First-principles data

With r2SCAN+rVV10, we obtain for TDMASn adsorption on bare Ta(110) (coverage 0.81 per nm², reacted: split into SnC6H18N3 (on Ta), C2H4N (on Ta) and 2 × H (on Ta), 1 Sn-N and 2 C-H bonds opened) a shortest Sn-Ta bond length between adsorbate and surface of 2.86 Å, a shortest N-Ta bond length between adsorbate and surface of 2.17 Å, a shortest C-Ta bond length between adsorbate and surface of 2.22 Å and a shortest H-Ta bond length between adsorbate and surface of 1.92 Å.